DFT results

r2SCAN+U run on CrRh3O6 (P21/c) finished: crystal density = 7.47 g/cc, E_hull (compound itself excluded from the hull) = 3 meV per atom
r2SCAN run on triclinic Sr3CoNbN4 (P-1, #2) finished: crystal density = 4.74 g/cc, E_hull (compound itself excluded from the hull) = 47 meV per atom, cohesive energy E_c = 4.98 eV/atom
PBEsol run on hexagonal LuMnC2 (P63/mmc, #194) finished: crystal density = 9.78 g/cc, E_hull (compound itself excluded from the hull) = 58 meV per atom, density of states at the Fermi level = 0.51 per eV per atom
r2SCAN+rVV10 run on orthorhombic CsTaSeS2 (Cmc21, #36) finished: crystal density = 5.34 g/cc, E_hull (compound itself excluded from the hull) = 3 meV per atom, cohesive energy E_c = 4.90 eV/atom
r2SCAN+U run on RbCoO2 (C2/c) finished: crystal density = 4.48 g/cc, E_hull (compound itself excluded from the hull) = 23 meV per atom [experimental value: RbCoO2 (orthorhombic, Pbca): density 4.46 g/cm³ (powder, directly measured, not X-ray density)]
r2SCAN+rVV10 run on orthorhombic Rb2PdCr2Te4 (Fmmm, #69) finished: crystal density = 5.20 g/cc, E_hull (compound itself excluded from the hull) = 56 meV per atom, cohesive energy E_c = 3.29 eV/atom
r2SCAN run on SrCaMoO5 (P212121) finished: crystal density = 4.77 g/cc, E_hull (compound itself excluded from the hull) = 56 meV per atom, cohesive energy E_c = 5.79 eV/atom
r2SCAN+rVV10 run on hexagonal Ni2SeS (P-6m2, #187) finished: crystal density = 6.36 g/cc, E_hull (compound itself excluded from the hull) = 14 meV per atom, cohesive energy E_c = 4.32 eV/atom
r2SCAN+rVV10 run on BiTaSe4 (P-1) finished: crystal density = 7.26 g/cc, cohesive energy E_c = 4.25 eV/atom
r2SCAN run on tetragonal Co3Si (I-4, #82) finished: crystal density = 7.77 g/cc, E_hull (compound itself excluded from the hull) = 77 meV per atom, cohesive energy E_c = 4.87 eV/atom, density of states at the Fermi level = 0.39 per eV per atom
r2SCAN run on Ca2Y2O5 (P21/m) finished: crystal density = 4.46 g/cc, E_hull (compound itself excluded from the hull) = 46 meV per atom, cohesive energy E_c = 6.49 eV/atom
r2SCAN run on trigonal Mn2Co3Ir (P-3m1, #164) finished: crystal density = 10.62 g/cc, E_hull (compound itself excluded from the hull) = 44 meV per atom, cohesive energy E_c = 4.82 eV/atom, density of states at the Fermi level = 0.20 per eV per atom
r2SCAN+U run on Al3MoO6 (R-3) finished: crystal density = 4.81 g/cc, E_hull (compound itself excluded from the hull) = 87 meV per atom
r2SCAN run on orthorhombic Cu2Al2O5 (Pna21, #33) finished: crystal density = 5.19 g/cc, E_hull (compound itself excluded from the hull) = 109 meV per atom, cohesive energy E_c = 5.31 eV/atom
r2SCAN run on Ti2NiB3 (Pmmm) finished: crystal density = 5.47 g/cc, E_hull (compound itself excluded from the hull) = 23 meV per atom, cohesive energy E_c = 6.36 eV/atom, density of states at the Fermi level = 0.32 per eV per atom
r2SCAN run on Sc3Ge (Pnma) finished: crystal density = 3.87 g/cc, E_hull (compound itself excluded from the hull) = 56 meV per atom, cohesive energy E_c = 4.55 eV/atom, density of states at the Fermi level = 0.55 per eV per atom
r2SCAN run on monoclinic MnCo2Si2 (C2/m, #12) finished: crystal density = 6.31 g/cc, cohesive energy E_c = 4.64 eV/atom, density of states at the Fermi level = 0.591 per eV per atom
r2SCAN run on tetragonal NbFe2Rh3 (P4/mmm, #123) finished: crystal density = 10.32 g/cc, E_hull (compound itself excluded from the hull) = 42 meV per atom, cohesive energy E_c = 5.69 eV/atom, density of states at the Fermi level = 0.61 per eV per atom
r2SCAN run on tetragonal NiCuAu2 (P4/mmm, #123) finished: crystal density = 15.10 g/cc, E_hull (compound itself excluded from the hull) = 66 meV per atom, cohesive energy E_c = 3.82 eV/atom, density of states at the Fermi level = 0.44 per eV per atom
r2SCAN run on NiZrWN4 (Cmcm) finished: crystal density = 7.34 g/cc, cohesive energy E_c = 6.00 eV/atom
r2SCAN run on monoclinic Sc2Si (P2/c, #13) finished: crystal density = 3.21 g/cc, E_hull (compound itself excluded from the hull) = 27 meV per atom, cohesive energy E_c = 4.93 eV/atom, density of states at the Fermi level = 0.68 per eV per atom
r2SCAN+rVV10 run on rhombohedral ScAlCO (R-3m, #166) finished: crystal density = 3.60 g/cc, E_hull (compound itself excluded from the hull) = 14 meV per atom, cohesive energy E_c = 6.57 eV/atom
r2SCAN run on tetragonal Co2Ni3In (P4mm, #99) finished: crystal density = 9.38 g/cc, E_hull (compound itself excluded from the hull) = 88 meV per atom, cohesive energy E_c = 4.30 eV/atom, density of states at the Fermi level = 0.71 per eV per atom
r2SCAN run on rhombohedral KSb5O12 (R3m, #160) finished: crystal density = 5.05 g/cc, E_hull (compound itself excluded from the hull) = 43 meV per atom, cohesive energy E_c = 4.15 eV/atom